First-principles data

Q: What does LDA give for orthorhombic HfZrMn3Ge4 [Fmm2, no. 42] (remark: doubtful: it includes the strain energy of another functional's geometry)?
A: The energy of formation is -0.4 eV per atom.

Q: What does r²SCAN give for VIr2 [I41/amd] (remark: doubtful: it includes the strain energy of another functional's geometry)?
A: The energy of formation is -0.5 eV per atom.

Q: What does r²SCAN give for trigonal Ti3Mo2Si3C8 [P3m1, no. 156]?
A: The energy of formation is 0.0 eV per atom.

Q: What does WC give for tetragonal Zn4SiGeO8 [I-4, no. 82] (remark: doubtful: it includes the strain energy of another functional's geometry)?
A: The energy of formation is -1.8 eV per atom.

Q: What does LAK give for monoclinic Sn3Ge5Si4 [Pm, no. 6]?
A: The energy of formation is 0.1 eV per atom.

Task: estimate the LDA result for rhombohedral Y2Ni2Se [R-3m, no. 166] (remark: doubtful: it includes the strain energy of another functional's geometry).
Answer: energy of formation -1.0 eV per atom

Q: What does PET-MAD-S 1.6 (machine-learned potential) give for Pt2Sn5 [R-3m]?
A: The energy of formation is -0.3 eV per atom.

Task: estimate the LDA result for orthorhombic Ta2NbMo9 [Immm, no. 71] (remark: doubtful: it includes the strain energy of another functional's geometry).
Answer: energy of formation -0.1 eV per atom

Task: estimate the HSE result for orthorhombic IrCo2Al4 [Cmmm, no. 65].
Answer: energy of formation -0.6 eV per atom

Task: estimate the r2SCAN+D3(BJ)-ATM result for rhombohedral In6NP4As [R3, no. 146].
Answer: energy of formation -0.3 eV per atom

Q: What does r²SCAN give for monoclinic Rh7Pt5 [C2/m, no. 12]?
A: The energy of formation is 0.0 eV per atom.

Q: What does r2SCAN+SOC give for tetragonal HgP2 [P43212, no. 96] (remark: doubtful: it includes the strain energy of another functional's geometry)?
A: The energy of formation is 0.0 eV per atom.